Calculated properties

We ran r2SCAN on r2SCAN+rVV10 geometries on a surface O atom (bonded to H and Si, and to Hf of the adsorbate; donating an H bond to O; level with the adsorbate-free surface's top heavy atom) beside the adsorbed product of the step Ge-O-H* + HfCl4 → Ge-O-HfCl3* + HCl (earlier: GeCl4 binds at O-H and loses Cl as HCl, then H2O replaces the grafted group's Cl with OH, releasing HCl (three times)) on α-cristobalite SiO$_2$(101) with 4.9 Q³ silanols/nm² (coverage 0.61 per nm²) (remark: the product may have lower forms) and found that its ground-state q$_{Bader}$(O) is -1.48 e and its Bader atomic charge q(O) in the core-hole final state, hole charge counted is -1.06 e.